Calculated properties

At the BLYP level, the (11-20) PbCdSSe surface (R3m) (thickness t = 4.2 Å) shows an ionization potential of 4.99 eV. According to PBE, rock-salt YN (Fm-3m) has a bulk modulus K of 159 GPa. According to r2SCAN, substitutional B on the N site (next to 6 Ti) in Ti2ZrCN2 (P3m1) (12.5% B-doped) has a lattice constant a of 3.134 Å, a c-axis length of 7.627 Å, an average distance from the dopant site to its 6 nearest neighbors of 2.192 Å and a ΔV_atom/V_atom of 1.466 %. According to MACE-MPA-0+D3(BJ) (machine-learned potential), tetradymite-type Bi2SeTe2 (R-3m) has a volume per atom of 32.1 Å³ per atom. According to mBJ, Na6SbBi (P-6m2) has a calculated max. energy gap near EF of 1.138 eV and a calculated HOMO-LUMO gap of 1.138 eV. According to HSE06@PBE, a nanosheet of CdCl2 (R-3m) (number of layers: 2) has an ionization potential of 8.94 eV. At the PET-OMAD-S (machine-learned potential) level, a neutral As monovacancy (8-fold site) in ZrAs2 (Pnma) (24-atom cell, Zr-rich growth conditions) shows a formation energy E_f of -0.21 eV. At the PW91 level, the (10-10) R8 Si surface (R-3) (3.4 Å slab, dangling bonds saturated with H) (remark: doubtful: it includes the strain energy of another functional's geometry) shows a surface energy referenced to the bulk and molecular H2 of -0.103 J/m².